{"compound": "aqueous [VF4(H2O)2]²⁻", "system": "octahedral, quartet", "method": "ωB97M-V/SMD//B3LYP-D4 with 12 explicit outer waters", "total outer-water charge (IAO) [e]": -0.57}
{"compound": "4H-SiC", "space_group": "P63mc", "system": "Au on C's site, 4H polytype, hexagonal (h) C site, charge +1, no free-carrier scattering, averaged over directions", "method": "HSE06 (partly with r2SCAN force constants) + T-matrix and Boltzmann transport", "remark": "the same calculation in r2SCAN missed its lab check on dopants that give free carriers; the defect's scattering is probably a little low; rough, as it's largely extrapolated to long waves; from a small supercell, whose images affect the defect strongly", "lattice thermal conductivity κL (300 K, 1e21 defects/cm³) [W/(m K)]": 18.0}
{"compound": "first transition state in the aqueous oxidation of the Ge-Si bond of GeH(GeH3)2-SiH3 (a cluster model of SiGe) by H2O2", "system": "3 further explicit waters, etchant at 1 mol/L, multistep oxidation; at this point: Si-O forms and 2 H transfers", "method": "B3LYP-D4/C-PCM", "d(Ge–Si) for the bond to the leaving group [Å]": 2.419, "imaginary frequency magnitude [cm-1]": 467}
{"compound": "the reaction CHCO* → CHC* + O* on Ru(0001) precovered with 11.8 O per nm²", "system": "1.02 nm² cell", "method": "RPBE//rev-vdW-DF2", "reverse reaction barrier with respect to separately adsorbed products [eV]": 1.80, "TS energy shift, covered minus clean surface, gas-referenced [eV]": 2.80}
{"compound": "gaseous GaMe2(NEt2)", "system": "name: (diethylamido)dimethylgallium", "method": "r2SCAN-D4//ωB97X-D3(BJ)", "remark": "not checked against measurements", "ionization energy (adiabatic) [eV]": 7.04}
{"compound": "vacuum-separated HfO2 (001) slab containing 6 cation planes and constructed from the non-centrosymmetric orthorhombic structure (space group Pca2_1)", "system": "polar axis c, 1×2 cell, with 2 × (OH⁻ added on the positive face and H⁺ added on the negative face), doped with 1 Al for Hf and 1 interstitial H per 52 Å² cell, dopants in the outermost cation layer at the polarization's negative face", "method": "LDA on r2SCAN+rVV10 geometries", "remark": "the same calculation in r2SCAN+rVV10 missed its lab check", "energy change on moving Al from the slab center to the given site (negative if downhill) [eV per Al]": -1.476}
{"compound": "methylated amorphous SiO2 (a model of SiOCH), with 2.8 Si-CH3 and 1.4 OH per nm²", "system": "reaction C5HF6O2* + H2 → Hhfac + H* at a full inhibitor layer of hexafluoroacetylacetone (enol) (bound by Hhfac + OH* → C5HO2F6* + H2O; 0.7 per nm²), 1.45 nm² cell, gas at 10 Pa", "method": "transition-state theory on optB88-vdW//r2SCAN+rVV10", "remark": "r2SCAN+rVV10 missed its lab check on layers' densities and losses; one patch of a glass that a learned potential made; the slab may have a lower form", "log10(r_net / s⁻¹) per site at 150 °C, competing reactions neglected": -19.3, "log10(r_net / s⁻¹) per site at 250 °C, competing reactions neglected": -15.3, "log10(r_net / s⁻¹) per site at 350 °C, competing reactions neglected": -12.6, "log10(r_net / s⁻¹) per site at 450 °C, competing reactions neglected": -10.6}
{"compound": "surface reaction TiCl4* + H* → TiCl3* + HCl* on the Si-terminated (111) surface of C54 TiSi2", "method": "r2SCAN+rVV10//rev-vdW-DF2", "remark": "this method puts whole depositions too far uphill", "energy of reaction with all species adsorbed separately [eV]": 1.06}